Calculated properties

- amorphous phase of InGaZnO4 (3 K/ps quench), O atom (bonded to 2 In and 1 Ga; 3.13 Å from the defect) at an O vacancy holding one H (charge -1; as H on metal; the missing O was bonded to 2 In and 1 Ga; nearest metals Ga at 1.5 Å, In at 1.8 Å, In at 2.3 Å, Zn at 3.1 Å and Zn at 3.2 Å): LAK on r²SCAN geometries (remark: such values missed their lab check; a learned potential made the glass; it may ionize in a larger cell; metals trap two of the electrons, and in HSE06 such forms are almost never as stable as charge +1) oxygen-17 quadrupolar coupling C_Q 4.28 MHz